Calculated properties

With a mean-field microkinetic model on rev-vdW-DF2 (worse than guessing on published processes), we obtain for thermal ALD of Ni2Al3 on Al-terminated Ni2Al3(10-11) from Ni(iPr-dad)2, then Al(CH3)3, then H2 (doses: 10 Pa for 2 s then 100 Pa for 10 s then 100 Pa for 10 s, with 5 s purges, iPr-dad: 1,4-diisopropyl-1,4-diazabutadiene) (remark: this model missed its lab check; the precursor already loosens a ligand as it lands; the model has no sink for the precursor's carbon, so any that stays limits growth; saturation is unsure, as dense layers rebuild the surface; no growth of Ni2Al3, with solid C favoured; that may be false, as this functional puts deposition too far uphill; the amount may depend on the film's assumed reach) a net Al growth per cycle at 200 °C of 0.00 atoms/nm² and a net Ni growth per cycle at 200 °C of 0.00 atoms/nm².
Calculations on thermal ALD of CuAl2 on Al/Cu-terminated θ-CuAl2(101) from Cu(P(CH3)3)(acac), then AlH(CH3)2 (doses: 10 Pa for 2 s then 100 Pa for 10 s, with 5 s purges, acac: acetylacetonate) with a mean-field microkinetic model on RPBE//rev-vdW-DF2 (worse than guessing on published processes) (remark: this model missed its lab check; growth from the precursor alone may be false; the precursor already loosens a ligand as it lands; the model has no sink for the precursor's carbon, so any that stays limits growth; saturation is unsure, as dense layers rebuild the surface; growth, with solid Al2O3 favoured; the co-reactant alone keeps depositing its own metal; not yet steady) yield a net Al growth per cycle at 100 °C of 3.0 atoms/nm² and a net Cu growth per cycle at 100 °C of 2.0 atoms/nm².
With a mean-field microkinetic model on RPBE//rev-vdW-DF2 (worse than guessing on published processes), we obtain for three-step thermal ALD cycle (Ni(iPr-amd)2 / Al(CH3)3 / H2) depositing NiAl on Al-terminated NiAl(100) (doses: 10 Pa for 2 s then 100 Pa for 10 s then 100 Pa for 10 s, with 5 s purges, iPr-amd: N,N'-diisopropylacetamidinate) (remark: this model missed its lab check; the model has no sink for the precursor's carbon, so any that stays limits growth; no growth of NiAl; that may be false, as this functional puts deposition too far uphill) a net Al growth per cycle at 100 °C of 0.00 atoms/nm² and a net Ni growth per cycle at 100 °C of 0.00 atoms/nm².